Calculated properties

With DFT-r2SCAN, we obtain for monoclinic NaPr₂OsO₆ (010) (P2₁/c) (top layer O, then O and Pr, from the bulk band edges) (remark: 4f levels left out) a CBM depth below vacuum of 3.5 eV.
Calculations on tetragonal SrMgAu₂Ga (001) (I4̄m2) (top layer half a layer of Sr, then Au) with DFT-r2SCAN yield a surface energy of 1.0 J/m².
With r2SCAN with HSE06 band edges, we obtain for Co on In's site in ZnInGaO4 (R3m) (in the growth that favours it most) a ΔHf (EF = E_VBM + Eg/2) of 1.13 eV.
With DFT-r2SCAN, we obtain for cubic scandium dodecaboride (100) (top layer ScB₄, then 4 B) a WF of 4.1 eV.
With DFT-r2SCAN, we obtain for a neutral oxygen-site vacancy (V_O) in β-C2S (P2₁/c) (Wyckoff 4e, x = 0.28, y = 0.51, z = 0.06, oxygen-rich growth conditions) an E_f of 6.0 eV.
Calculations on N on O's site in Sr2Bi2O2Se3 (C2/m) with r2SCAN with HSE06 band edges yield a no-phonon line energy for electron trapping by the defect in charge state 0 of 1.37 eV, a reorganization energy for electron capture by the q = 0 defect of 0.52 eV, an average phonon energy ⟨ħω⟩ for electron trapping at a defect of charge 0 of 24 meV, a lower-bound estimate of the Huang–Rhys parameter S for electron trapping in charge state 0 of 21.4, a classical nonradiative multiphonon (NMP) barrier for electron capture in charge state 0 of 0.34 eV and a photoluminescence peak energy for radiative recombination of a conduction-band electron with the defect in charge state 0 of 0.85 eV.
Calculations on rhombohedral Cu₆Zn₃As₄S₁₂ (011̄2) (R3) (top layer AsS, then AsS and Cu, from the bulk band edges) with DFT-HSE06 yield an ionization energy of 5.8 eV.
Calculations on the (010) surface of PbTi2O6 (C2/m) (ending in PbTi2O6 over PbTi2O6) with DFT-r2SCAN yield an out-of-plane displacement of outer titanium atoms (positive away from the slab centre) of -0.08 Å and an out-of-plane displacement of outer lead atoms (positive away from the slab centre) of -0.27 Å.
Calculations on the hydrogen interstitial (Hᵢ) in orthorhombic La₃CuO₂S₃ (Pnma) (in the growth environment that most promotes this defect) with r2SCAN with HSE06 band edges yield a ΔHf (EF = E_VBM + Eg/2) of 1.37 eV.
Calculations on monoclinic CuNi₂(PO₄)₂ (010) (P2₁/c) (top layer O (out of PO₂), then PO (out of PO₂), Ni, O, O, Cu, O, O, Ni and PO₂) with r2SCAN+U yield a site-projected magnetic moment of the outermost Ni atoms of 1.65 Bohr magnetons and a site-projected magnetic moment of the outermost Cu atoms of 0.65 Bohr magnetons.
With DFT-r2SCAN, we obtain for FeSi-type PdAl (100) (top layer PdAl, then PdAl) an azimuthally averaged tensile surface stress of 1.0 N/m.
With DFT-r2SCAN, we obtain for tetragonal V₇Sn (001) (I4/mmm) (top layer VSn, then 2 V and, on the other side, top layer 2 V, then 2 V and 2 V) a mean surface energy γ of 1.71 J/m² and a tensile surface stress averaged over both faces and all in-plane directions of 2.0 N/m.
Calculations on fluorine replacing sulfur (F_S) in orthorhombic CuAlSeS (I2₁2₁2₁) (in the growth environment that most promotes this defect) with r2SCAN with HSE06 band edges yield a ΔHf (EF = E_VBM + Eg/2) of 1.99 eV.
With r2SCAN with HSE06 band edges, we obtain for arsenic replacing phosphorus (As_P) in trigonal AlSiP (P3m1) (Wyckoff position 1b at (1/3, 2/3, 0.09), growth conditions that minimize the defect formation energy) a charge-state 0 formation energy (EF at the VB maximum) of 0.19 eV.
With DFT-r2SCAN, we obtain for L21 SmAu₂In (111) (top layer half a layer of In, then Au) a WF of 4.3 eV.
Calculations on a zinc-on-selenium antisite (Zn_Se) in monoclinic ZnBe₂Se₃ (Cc) (position 4a, x/a = 0.1, y/b = 0.42, z/c = 0.37) with r2SCAN with HSE06 band edges (remark: further charges may be stable) yield a zero-phonon line for hole capture in charge state 0 of 1.90 eV, a reorganisation energy λ for hole capture by a centre of charge 0 of 0.86 eV, an avg. phonon energy (h⁺ capture at q = 0) of 31 meV, a crossing-point barrier for nonradiative multiphonon hole capture by the center in charge state 0 of 0.31 eV, a vertical emission energy for radiative hole capture by the 0 state of 1.04 eV and an emission FWHM at 300 K for hole capture in charge state 0 of 0.52 eV.
Calculations on tetragonal LaPt₃Ga₄ (001) (P4/mmm) (top layer Pt, then 2 Ga) with DFT-r2SCAN yield a WF of 4.7 eV.
With DFT-r2SCAN, we obtain for the (112) surface of HfCuGe2 (P4/nmm) (ending in Ge over Hf2Cu2Ge2) an azimuthally averaged tensile surface stress of 2.2 N/m.
With r2SCAN+U, we obtain for rhombohedral Ba₆Ni₅O₁₅ (R32) a μ_0M_s of 0.064 T.
With r2SCAN with HSE06 band edges, we obtain for a selenium-site vacancy (V_Se) in monoclinic Cu₂Al₂SeS₃ (C2) a zero-phonon line for hole capture in charge state -1 of 1.99 eV, a reorganisation energy λ for hole capture by a centre of charge -1 of 0.26 eV, an avg. phonon energy (h⁺ capture at q = -1) of 31 meV, a lower bound to the Huang-Rhys S factor for hole capture at a centre in charge state -1 of 8.2, a crossing-point barrier for nonradiative multiphonon hole capture by the center in charge state -1 of 2.92 eV and a vertical emission energy for radiative hole capture by the -1 state of 1.73 eV.
Calculations on an aluminum-site vacancy (V_Al) in CuPt-ordered GaAlAs₂ (in the growth environment that most promotes this defect) with r2SCAN with HSE06 band edges (remark: further charges may be stable) yield a ΔHf (EF = E_VBM + Eg/2) of 2.86 eV.
Calculations on monoclinic Y₂Fe₂Si₂C (001) (C2/m) (top layer YSi, then Fe) with DFT-r2SCAN yield an azimuthally averaged tensile surface stress of 1.0 N/m.
Calculations on indium replacing zinc (In_Zn) in Ruddlesden-Popper K₃Zn₂F₇ with r2SCAN with HSE06 band edges yield a (-/+) charge transition level above the VBM of 5.12 eV and a (-/+) charge transition level below the CBM of 1.51 eV.
With DFT-HSE06, we obtain for the scandium–aluminum complex (Sc_Hf–Al_Hf) in o-hafnia (Pca2₁) (remark: the host may rearrange around Al_Hf–Sc_Hf(0); the host may rearrange around Al_Hf(+1); the host may rearrange around Sc_Hf(+1)) a binding energy Eb (positive = bound) for Fermi level at the host's own trapped hole's level of 0.92 eV.